Relaxed structures from a DFT study of Be on B's site next to interstitial H in BAs (F-43m)

They can include metastable forms, forms that only their symmetry keeps from distorting, and reference structures, such as a clean host or a free molecule. Many lattices were held, and may come from another functional. Learned potentials proposed many of the starting structures, and made any amorphous part.

A supercell with the defect (108 As, 107 B, 1 Be and 1 H atoms), relaxed in r2SCAN:
217
Lattice="0 14.3535 0 -14.3535 0 0 0 0 14.3535" pbc="T T T"
B -11.958 2.393 0.001
B -7.181 2.395 0
B -2.396 2.399 0.001
B -9.569 4.785 0
B -4.785 4.785 0
B 0 4.785 0
B -2.391 7.176 0.001
B -4.786 9.568 -0.001
B -9.569 14.351 0.002
As -13.108 10.707 1.127
As -1.336 13.274 1.079
As -13.142 1.2 1.212
As -8.373 1.197 1.196
As -3.624 1.23 1.193
As -10.762 3.59 1.199
As -5.991 3.597 1.196
As -1.196 3.59 1.197
As -13.157 5.98 1.195
As -8.37 5.978 1.196
As -3.59 5.98 1.196
As -10.751 8.357 1.196
As -5.982 8.371 1.197
As -1.194 8.371 1.194
As -8.373 10.764 1.196
As -3.596 10.765 1.2
As -10.765 13.155 1.199
As -5.987 13.158 1.194
H -1.225 12.128 2.227
B -11.931 0.023 2.41
B -7.178 0.001 2.393
B -2.443 0.052 2.39
B -9.558 2.403 2.395
B -4.804 2.411 2.395
B 0 2.395 2.393
B -11.96 4.786 2.392
B -7.179 4.789 2.393
B -2.393 4.786 2.393
B -9.561 7.169 2.39
B -4.792 7.169 2.393
B 0 7.176 2.392
B -11.941 9.55 2.376
B -2.407 9.548 2.401
B -7.177 9.569 2.392
B -9.567 11.961 2.392
B -4.791 11.963 2.39
Be -14.22 11.896 2.457
As -10.745 1.214 3.592
As -5.984 1.197 3.59
As -1.196 1.201 3.591
As -13.155 3.59 3.591
As -8.369 3.594 3.59
As -3.592 3.592 3.59
As -10.762 5.978 3.59
As -5.985 5.979 3.589
As -1.196 5.98 3.589
As -13.153 8.369 3.586
As -8.373 8.372 3.589
As -3.602 8.36 3.588
As -10.769 10.767 3.586
As -5.982 10.763 3.59
As -13.108 13.226 3.646
As -8.373 13.158 3.59
As -3.596 13.154 3.588
As -1.24 10.69 3.663
B -14.345 0.028 4.81
B -9.564 0.003 4.789
B -4.786 0.001 4.786
B -11.958 2.397 4.788
B -7.177 2.394 4.786
B -2.394 2.395 4.784
B -9.567 4.786 4.786
B -4.786 4.786 4.786
B 0 4.785 4.785
B -11.959 7.175 4.784
B -7.178 7.178 4.785
B -2.393 7.174 4.786
B -14.343 9.535 4.818
B -9.571 9.571 4.782
B -4.787 9.567 4.786
B -11.941 11.977 4.804
B -7.177 11.961 4.785
B -2.407 11.952 4.805
As -13.159 1.216 5.999
As -8.37 1.198 5.985
As -3.588 1.195 5.982
As -10.763 3.591 5.982
As -5.981 3.589 5.982
As -1.196 3.59 5.983
As -13.157 5.979 5.983
As -8.373 5.982 5.982
As -3.59 5.98 5.983
As -10.765 8.373 5.98
As -5.983 8.371 5.982
As -1.194 8.352 6.001
As -13.153 10.768 5.984
As -8.373 10.765 5.981
As -3.602 10.765 5.994
As -10.751 13.158 5.996
As -5.982 13.157 5.983
As -1.194 13.159 5.982
B -11.96 0.004 7.18
B -7.175 0.001 7.179
B -2.391 -0.001 7.177
B -9.569 2.393 7.178
B -4.785 2.392 7.177
B 0.001 2.404 7.188
B -11.96 4.785 7.178
B -7.177 4.785 7.177
B -2.393 4.784 7.177
B -14.352 7.163 7.19
B -9.569 7.177 7.176
B -4.785 7.177 7.176
B -11.959 9.57 7.178
B -7.178 9.568 7.176
B -2.393 9.567 7.18
B -9.561 11.963 7.185
B -4.792 11.96 7.184
B 0 11.961 7.178
As -10.765 1.197 8.375
As -5.98 1.196 8.373
As -1.196 1.197 8.374
As -13.158 3.591 8.378
As -8.373 3.588 8.373
As -3.589 3.588 8.373
As -10.765 5.981 8.373
As -5.982 5.981 8.373
As -1.196 5.973 8.38
As -13.157 8.371 8.375
As -8.373 8.371 8.372
As -3.59 8.371 8.374
As -10.762 10.764 8.375
As -5.985 10.764 8.374
As -1.196 10.764 8.373
As -13.157 13.158 8.373
As -8.371 13.157 8.375
As -3.59 13.157 8.373
B -9.569 0 9.569
B -4.785 0 9.569
B 0 0 9.569
B -11.961 2.393 9.57
B -7.177 2.392 9.569
B -2.393 2.393 9.568
B -14.352 4.78 9.573
B -9.569 4.785 9.569
B -4.785 4.785 9.568
B -11.96 7.175 9.569
B -7.177 7.176 9.568
B -2.393 7.176 9.569
B -9.567 9.567 9.568
B -4.786 9.567 9.567
B 0 9.568 9.569
B -11.96 11.961 9.568
B -7.179 11.96 9.565
B -2.393 11.961 9.568
As -13.157 1.194 10.765
As -8.375 1.196 10.765
As -3.591 1.2 10.762
As -10.765 3.588 10.766
As -5.981 3.589 10.765
As -1.198 3.586 10.767
As -13.158 5.975 10.762
As -8.373 5.98 10.765
As -3.589 5.98 10.765
As -10.763 8.371 10.763
As -5.981 8.371 10.765
As -1.196 8.37 10.764
As -13.155 10.762 10.763
As -8.369 10.764 10.759
As -3.592 10.764 10.761
As -10.762 13.154 10.763
As -5.991 13.157 10.756
As -1.196 13.157 10.763
B 0.001 7.165 11.95
B -4.805 11.958 11.942
B -11.958 -0.001 11.96
B -7.181 0 11.959
B -2.396 -0.001 11.955
B -14.35 2.393 11.96
B -9.57 2.392 11.961
B -4.786 2.393 11.96
B -11.961 4.783 11.961
B -7.177 4.785 11.961
B -2.393 4.785 11.961
B -9.569 7.176 11.96
B -4.784 7.177 11.961
B -11.958 9.566 11.956
B -7.177 9.567 11.959
B -2.394 9.569 11.958
B -9.558 11.958 11.951
B 0 11.96 11.958
As -13.159 8.354 13.138
As -10.745 10.761 13.139
As -3.624 13.159 13.123
As -10.764 1.194 13.159
As -5.99 1.199 13.154
As -1.199 1.199 13.155
As -13.157 3.588 13.159
As -8.375 3.589 13.157
As -3.591 3.591 13.154
As -10.765 5.978 13.157
As -5.98 5.98 13.157
As -1.196 5.98 13.157
As -8.37 8.369 13.156
As -3.588 8.372 13.158
As -5.984 10.763 13.156
As -1.196 10.762 13.153
As -13.142 13.142 13.153
As -8.373 13.157 13.157
B -14.312 0.012 14.341
B -4.797 0.005 14.348
B -11.96 7.173 14.35
B -14.345 9.543 14.326
B -11.931 11.943 14.331
B -2.443 11.963 14.301
B -7.175 7.175 14.352
B -9.564 9.564 14.35
B -7.179 11.96 14.352
